According to ωB97M-V/SMD//B3LYP-D4 with no outer waters, the dication [Al(NH2OH)(OH)(H2O)4]²⁺ in water (octahedral, singlet, ligand bound by 1 O on N, protonated at amine N; ligand, in any protonation state: hydroxylamine) has an intrinsic atomic orbital charge on Al of 1.50 e, an intrinsic atomic orbital charge on the NH2OH ligand of 0.25 e, a mean intrinsic atomic orbital charge per water ligand of 0.21 e, an intrinsic atomic orbital charge on the hydroxide ligand of -0.59 e and an intrinsic atomic orbital charge on the most positive H of 0.453 e.
According to ωB97M-V/SMD//B3LYP-D4 with no outer waters, aqueous [Al(OH)4]⁻ (tetrahedral, singlet) has an intrinsic atomic orbital charge on Al of 1.50 e, a mean intrinsic atomic orbital charge per hydroxide ligand of -0.63 e and an intrinsic atomic orbital charge on the most positive H of 0.388 e.
According to ωB97M-V/SMD//B3LYP-D4 with no outer waters, the neutral complex [Al(C4H3O6)(H2O)3] in water (octahedral, singlet, ligand bound by 1 alcohol O and 2 carboxyl O, protonated at alcohol O; ligand, in any protonation state: L-tartrate) has an intrinsic atomic orbital charge on Al of 1.46 e, an intrinsic atomic orbital charge on the L-tartrate ligand of -2.09 e, a mean intrinsic atomic orbital charge per water ligand of 0.21 e and an intrinsic atomic orbital charge on the most positive H of 0.452 e.
According to ωB97M-V/SMD//B3LYP-D4 with no outer waters, the dication [Al(CHO2)(H2O)5]²⁺ in water (octahedral, singlet, ligand bound by 1 carboxyl O; ligand, in any protonation state: formate) has an intrinsic atomic orbital charge on Al of 1.54 e, an intrinsic atomic orbital charge on the CHO2 ligand of -0.57 e, a mean intrinsic atomic orbital charge per water ligand of 0.21 e and an intrinsic atomic orbital charge on the most positive H of 0.459 e.
At the ωB97M-V/SMD//B3LYP-D4 with no outer waters level, [Al(C10H12N2O8)(OH)]²⁻ in aqueous solution (octahedral, singlet, ligand bound by 2 amine N and 3 carboxyl O; ligand, in any protonation state: ethylenediaminetetraacetate) shows an intrinsic atomic orbital charge on Al of 1.35 e, an intrinsic atomic orbital charge on the ethylenediaminetetraacetate ligand of -2.73 e, an intrinsic atomic orbital charge on the hydroxide ligand of -0.62 e and an intrinsic atomic orbital charge on the most positive H of 0.377 e.